Calculated properties

I4/mcm SrS2(100) on P-3m1 Ge2Sb2Te5(0001)
functional: r2SCAN+rVV10 with HSE06 band edges
valence-band edge of the film above that of the substrate: -0.28 eV
conduction-band edge of the film above that of the substrate: 1.77 eV

tetragonal Zr₃GeO₈(001) with a tetragonal HfO₂(001) overlayer
functional: r2SCAN+rVV10 with HSE06 band edges
valence-band edge of the film above that of the substrate: 0.04 eV
conduction-band edge of the film above that of the substrate: 0.63 eV

tetragonal MgH₂(100) with a trigonal BaZnO₂(101̄0) overlayer
functional: r2SCAN+rVV10 with HSE06 band edges
valence-band edge of the film above that of the substrate: 0.47 eV
conduction-band edge of the film above that of the substrate: -0.43 eV

P-4m2 AlInP2(100) [zincblende (110)] on P-4m2 Si3Ge(112) [diamond structure (110)], fit 2
functional: HSE06 hybrid DFT
remark: not checked against measurements
valence-band edge of the film above that of the substrate: -0.81 eV
conduction-band edge of the film above that of the substrate: 0.54 eV

cubic ZnAl₂O₄(110) with a cubic GaP(110) overlayer
functional: r2SCAN+rVV10 with HSE06 band edges
valence-band edge of the film above that of the substrate: 2.99 eV
conduction-band edge of the film above that of the substrate: -0.83 eV

tetragonal Ga₂AsP(112) [zincblende (110)] with a tetragonal AlInP₂(112) [zincblende (110)] overlayer, fit 2
functional: r2SCAN+rVV10 with HSE06 band edges
remark: not checked against measurements
valence-band edge of the film above that of the substrate: -0.47 eV
conduction-band edge of the film above that of the substrate: -0.05 eV

monoclinic Ga₂O₃(100) with a tetragonal AlInAs₂(001) [zincblende (100)] overlayer
functional: r2SCAN+rVV10 with HSE06 band edges
valence-band edge of the film above that of the substrate: 3.27 eV
conduction-band edge of the film above that of the substrate: 0.50 eV

tetragonal CuAlTe₂(103) with a tetragonal CuGaTe₂(103) overlayer, fit 2
functional: r2SCAN+rVV10 with dielectric-dependent hybrid r2SCAN band edges
remark: not checked against measurements
valence-band edge of the film above that of the substrate: 0.34 eV
conduction-band edge of the film above that of the substrate: -0.76 eV